Calculated properties

At the r²SCAN level, PdPt3S4 (space group Pmmm) (temperature: 300) shows an isotopically pure average lattice thermal conductivity at 300 K (r2SCAN, BTE) of 52.92 W/mK, a relative coherence contribution to the lattice thermal conductivity at 300 K (BTE, r2SCAN) of 0.0 % and a relative weight of four-phonon processes in the scattering of heat-conducting phonons at 300 K (r2SCAN Boltzmann transport) of 8 %.
According to r²SCAN, ordered Mg0.5Zn0.5Pd (space group P4/mmm) has a calculated band gap of 0.00 eV.